Simulation summary

Formula; Case; Method; Remark; Result
gas-phase dissociation WO2(NEt2)2⁻ → WO(NEt2)2 + O⁻; -; ωB97M-V//ωB97X-D3(BJ); not checked against measurements; D(0 K) 6.23 eV
Ge dangling bond (backed by two O and one Ge) with P in place of the Ge near the interface of GeO2 on Ge(001) (model 2); 1.2 Å into the a-GeO2 from interface 1; HISS; "one site in one model; one charge is only metastable; the defect moves or rebonds away from this site; its depth differs with its charge; the same calculation in HSE06 missed its lab check"; trap energy ET − EV for the +1/0 transition, referenced to the Ge valence band -0.04 eV
bcc Mo Σ5 (310)[001] symmetrical tilt grain boundary with Pb impurity; area per solute atom of 0.78 nm²; DFT (r2SCAN); this method missed its lab check; energy change on moving the solute from a substitutional site in bulk Mo to the most stable segregation site -1.07 eV
bare C54-TiSi2(001); F atom (bonded to Si, and to Ti of the surface) of intact adsorbed SiF2, coverage 0.64 per nm²; r²SCAN ΔSCF on r²SCAN+rVV10 geometries; "its lab check passed, but had no case like this; the thin slab distorts; the surface is metastable, as it has a lower form; a bond of the surface opens"; F 1s BE (vs. EF, one-point calibration to experiment) 686.03 eV
zinc blende AlN with Be on 4.17% of the cation sites and Sn on 4.17% of the cation sites; stress-free, one quasi-random Al44Be2Sn2N48 cell; r²SCAN+rVV10; -; "effective coordination number around N 4.0; mean bond length around N 1.893 angstrom"
hydroxylated (0001) slab of hexagonal La2O3 (OH coverage: 10.0 nm⁻²); "surface O atom (bonded to H and 2 La, and to Al of the adsorbate; donating an H bond to O; 0.2 Å above the adsorbate-free surface's top heavy atom) beside the adsorbed product of the step O-AlEt2* + H2O → O-AlEt(OH)* + C2H6 (earlier: AlEt3 monomer binds at O-H and loses Et as C2H6), 0.83 nm⁻² coverage"; HSE06 ΔSCF on r²SCAN+rVV10 geometries; "its lab check passed, but had no case like this; one of several forms of this termination; the surface is metastable, as it has a lower form; the product may have lower forms; a little less sure, as it converged slowly"; O 1s core-level binding energy (CLBE, from the surface's pre-adsorption vacuum level, aligned to one measured peak) 535.26 eV
non-crystalline In–Ga–Zn oxide with [In]:[Ga]:[Zn] = 3:1:2; O atom (neighbours Zn at 1.87 Å (which has 4 O), Ga at 1.97 Å (5 O), In at 2.13 Å (6 O), In at 2.34 Å (7 O)), defect-free quenched configuration #6, spectral broadening 1 eV, measured ZnO peak used as the energy calibration standard; r²SCAN with half a core hole; "such values missed their lab check; a learned potential made the glass"; "leading-edge position of the O K-edge XAS at σ_abs = 0.25 Mb 532.18 eV; intensity-weighted mean energy of the O K-edge absorption (528–548 eV) 539.17 eV; O K-edge NEXAFS peak position (1st of 3) 534.3 eV; O K-edge NEXAFS peak energy (2nd peak out of 3) 540.6 eV; position of the 3rd of 3 oxygen K-edge X-ray absorption peaks 546.9 eV"
abstraction reaction CrO2Cl2 + SiH3 → CrO2Cl + SiH3Cl in the gas phase; -; PW6B95-D3(BJ)//ωB97X-D3(BJ); the same calculation in ωB97M-V missed its lab check on transition metals' reaction enthalpies; ΔH of reaction at 298 K -181.1 kJ mol⁻¹